α-cristobalite SiO₂(101) surface with a single-silanol density of 4.9 nm⁻², reaction O-Co(C5H5)* + MeOH → O-Co(OMe)* + CpH (co-reactant's ligand exchange; following O-H* + CoCp2 → O-Co(C5H5)* + CpH; the grafted Co is bonded to one O and one OH of the surface), in-plane supercell area 1.63 nm² / transition-state theory on ωB97M-V//r2SCAN+rVV10 (remark: r2SCAN+rVV10 missed its lab check on barriers; a spin crossing wasn't calculated; its electronic state is in doubt; the products lie above the transition state; the reference surface isn't in its lowest form; the reference surface relaxed to a lower form) / log10 k (s⁻¹) for barrier crossing from the adsorbed state, 100 °C 2.6 / log10 k (s⁻¹) for barrier crossing from the adsorbed state, 200 °C 4.7 / log10 k (s⁻¹) for barrier crossing from the adsorbed state, 300 °C 6.2 / log10 k (s⁻¹) for barrier crossing from the adsorbed state, 400 °C 7.2